Computed values

zeta′-Au<sub>5</sub>Sn, point defect Li<sub>Au</sub> (next to 10 Au and 2 Sn), 1 of 20 replaced; GGA-PBEsol; density of states within about 0.4 eV of the Fermi level: 0.283 states/eV per atom